Simulation summary

## Ga<sub>4</sub>AlAs<sub>5</sub> (R3m, rhombohedral)
r2SCAN results
enthalpy of formation: -0.49 eV atom⁻¹

## Na<sub>2</sub>ZnGeO<sub>4</sub> (Pc, monoclinic)
PBE results
enthalpy of formation: -1.71 eV atom⁻¹

## TlSe-type TlInTe<sub>2</sub>
HSEsol results
enthalpy of formation: -0.44 eV atom⁻¹

## LaFeNi<sub>8</sub>Cu<sub>4</sub> (I4/mcm, tetragonal)
r2SCAN results
enthalpy of formation: -0.06 eV atom⁻¹

## Ca2Ni3Os3B4 (Imm2)
PBE results
enthalpy of formation: -0.23 eV atom⁻¹

## Rb<sub>2</sub>AcBr<sub>5</sub> (Pnma, orthorhombic)
HSEsol results
enthalpy of formation: -2.14 eV atom⁻¹

## Hf<sub>3</sub>Co<sub>2</sub>Si<sub>3</sub> (Cmcm, orthorhombic)
PBE results
enthalpy of formation: -0.84 eV atom⁻¹

## Pb<sub>2</sub>MnTcO<sub>6</sub> (P6<sub>3</sub>mc, hexagonal)
r²SCAN+rVV10 results
enthalpy of formation: -1.64 eV atom⁻¹

## Co<sub>2</sub>B<sub>2</sub>O<sub>5</sub> (P-1, triclinic)
r2SCAN results
enthalpy of formation: -1.93 eV atom⁻¹

## SrEuPt<sub>2</sub> (Cmcm, orthorhombic)
r2SCAN results
enthalpy of formation: -0.90 eV atom⁻¹

## Mn<sub>4</sub>Rh<sub>2</sub>PdAu (Immm, orthorhombic)
r2SCAN results
enthalpy of formation: -0.46 eV atom⁻¹

## TcMnRh<sub>2</sub> (Pmma, orthorhombic)
PBEsol results
enthalpy of formation: -0.17 eV atom⁻¹

## NaTcO<sub>3</sub> (Pnma, orthorhombic)
r2SCAN results
enthalpy of formation: -1.77 eV atom⁻¹

## Pd<sub>2</sub>BeZn (P4/mmm, tetragonal)
r2SCAN results
enthalpy of formation: -0.58 eV atom⁻¹

## Li<sub>2</sub>NiN (P6/mmm, hexagonal)
r2SCAN results
enthalpy of formation: -0.39 eV atom⁻¹

## AgTiF<sub>6</sub> (P-1, triclinic)
r²SCAN+U results
enthalpy of formation: -2.75 eV atom⁻¹